{"formula": "scission of the germanium–oxygen bond in Ge(OH)₃-OSiH₃ (a molecular model for the oxide of SiGe) by H₃PO₄ in water", "case": "4 extra explicit H2O, [etchant] = 1 M, associative pathway", "xc": "ωB97M-V/C-PCM//B3LYP-D4", "remark": "this method missed its lab check", "Gibbs free energy barrier at 25 °C (largest rise from the reactants or any preceding minimum) [kJ/mol]": 52.2, "common logarithm of the transition-state theory (TST) rate per bond per second in 1 molar etchant at 25 °C": 3.7}
{"formula": "Ru/o-Hf₀.₅Zr₀.₅O₂/Ru stack in short circuit ((111)-oriented Pca2_1 film, (0001)-oriented metal)", "case": "6 cation planes thick, ordered alloy, hcp Ru strained to fit the film, abrupt single-domain model, polarization counted from cubic fluorite, with Sc in place of all the outermost cations and 1/2 O removed for each outermost cation at its top interface, at the bottom electrode", "xc": "RPBE on r2SCAN+rVV10 geometries", "remark": "the same calculation in r2SCAN+rVV10 missed its lab check; includes any change in the interface's bonding", "electron barrier change ΔΦn upon polarization switching (away from the electrode minus toward it) [eV]": -0.16}
{"formula": "O vacancy near the interface of orthorhombic HfO₂(100) on amorphous SiO₂", "case": "5.7 Å deep in the a-SiO₂ layer measured from interface 1, bonded to 2 Si", "xc": "hybrid DFT (HSE06)", "remark": "one site in one model; a metastable level; includes a wider rearrangement of the stack; not converged with the cell's size; this method missed its lab check", "Et − Ev (-1/-2), a-SiO₂ [eV]": 5.41, "separation between the amorphous SiO₂ conduction-band edge and the -1/-2 trap level, EC − Et [eV]": 2.06}
{"formula": "amorphous ternary oxide containing indium and zinc in a mole ratio of 5 to 1", "case": "O atom (bonded to 4 In; 3.22 Å from the defect) at an O vacancy holding two H (charge +2; as one H on metal and a hydroxyl; the missing O was bonded to 2 In and 1 Zn; nearest metals Zn at 1.8 Å, In at 2.2 Å, In at 2.5 Å, In at 3.4 Å and In at 3.4 Å)", "xc": "LAK on r2SCAN geometries", "remark": "such values missed their lab check; a learned potential made the glass", "¹⁷O QCC (C_Q) [MHz]": 1.54}
{"formula": "amorphous oxide with a metal composition of In:Ga:Zn = 1:1:2", "case": "Zn atom (bonded to 3 O; to 4 O without the defect; 2.17 Å from the defect) at an O vacancy holding one H (charge +1; as H on metal; the missing O was bonded to 1 Ga and 3 Zn; nearest metals Zn at 1.8 Å, Zn at 1.8 Å, Zn at 2.2 Å, Ga at 2.7 Å and Zn at 3.3 Å)", "xc": "HSE06 on r2SCAN geometries", "remark": "such values missed their lab check; a learned potential made the glass", "nuclear quadrupole coupling constant C_Q of ⁶⁷Zn [MHz]": 46.0}
{"formula": "interstitial O in the Si₂N₂O/Si(001) interface region", "case": "0.3 Å into the Si from interface 2, bonded to 2 Si at charge 0, bonded to 2 Si at charge -2", "xc": "hybrid DFT (HSE06)", "remark": "one site in one model; a metastable level; its rebonding leaves an atom further out short of a bond; the defect moves or rebonds away from this site; this method missed its lab check", "thermodynamic transition level ε(-1/-2) relative to the Si valence band maximum [eV]": 0.44, "(-1/-2) charge transition level below the CBM of Si [eV]": 0.68, "Et − Ev (-1/-2), a-Si₂N₂O [eV]": 2.22, "separation between the amorphous Si₂N₂O conduction-band edge and the -1/-2 trap level, EC − Et [eV]": 2.79}
{"formula": "pristine β-Si₃N₄(0001)", "case": "F atom (in F3W; bonded to W; one of 2 alike) of the adsorbed product of the step WF5* → WF4* + F* (earlier: WF6 dissociates at its bond to F), at a coverage of 0.67/nm²", "xc": "HSE06 ΔSCF on r2SCAN+rVV10 geometries", "remark": "not checked against measurements; the surface is metastable, as it has a lower form; the product may have lower forms; less sure, as electrons probably drifted into a level that the hole pulls down", "F 1s XPS chemical shift referenced to the F atom bonded to W in the free WF₆ molecule [eV]": -3.71}
{"formula": "reaction TiI4(g) + 5 SiH4(g) → TiSi2(s) + 3 SiH3I(g) + 11/2 H2(g) + 1/2 I2(g)", "xc": "r2SCAN+rVV10//rev-vdW-DF2", "remark": "this method missed its lab check, putting depositions too far uphill", "ΔEel for the reaction [eV]": 0.70, "Gibbs reaction energy at 200 °C, all gases at 1 bar each [eV]": -1.00, "Gibbs reaction energy at 300 °C, all gases at 1 bar each [eV]": -1.32, "Gibbs reaction energy at 400 °C, all gases at 1 bar each [eV]": -1.65}
{"formula": "bare (110) surface of rutile TiO₂", "case": "ligand transfer O* + PCl3 → O-PCl2* + Cl*, which hands Cl to a top Ti atom (originally bonded to 5 O), 1.15 nm² supercell", "xc": "RPBE//r2SCAN+rVV10", "remark": "not checked against measurements; sensitive to the slab's thickness", "energy change of reaction from isolated reactants to product, best site found [eV]": -0.54}
{"formula": "gaseous AsF2Cl", "case": "name: chlorodifluoroarsine", "xc": "binary-encounter-Bethe (BEB) theory on G0W0 levels//ωB97X-D3(BJ)", "remark": "not checked against measurements", "total electron-impact ionization cross section at 100 eV [Å²]": 8.51, "total electron-impact ionization cross section at 200 eV [Å²]": 7.14, "total electron-impact ionization cross section at 500 eV [Å²]": 4.39, "total electron-impact ionization cross section at 1000 eV [Å²]": 2.71}
{"formula": "2H-tungsten(IV) selenide", "case": "chlorine-tantalum pair (Cl_Se–Ta_W), 2H polytype, at the measured lattice, charge 0, atom: Se with 2 W at 2.53 Å and 1 Ta at 2.56 Å, 2.6 Å from the defect", "xc": "r2SCAN ΔSCF", "remark": "such values missed their lab check, which had only other elements", "Se 3d binding energy shift with respect to the pristine bulk [eV]": -0.22, "initial-state contribution to the Se 3d core-level shift relative to the perfect crystal [eV]": -0.25, "final-state contribution to the Se 3d core-level shift relative to the perfect crystal [eV]": 0.03}
{"formula": "O_i near the SiO₂/Al₀.₂₅Ga₀.₇₅N interfaces (polar faces of Al₀.₂₅Ga₀.₇₅N)", "case": "0.3 Å into the amorphous SiO2 from interface 2, the N face, (000-1), of Al0.25Ga0.75N against SiO2, bonded to 1 Ga + 1 O + 1 Si at charge +2, bonded to 1 Ga + 1 Si at charge -2", "xc": "HISS", "remark": "one site in one model; the defect moves or rebonds away from this site; not converged with the cell's size; an unsure charge correction; its depth differs with its charge; the same calculation in HSE06 missed its lab check", "effective correlation energy U_eff at charge state -1 [eV]": -1.97}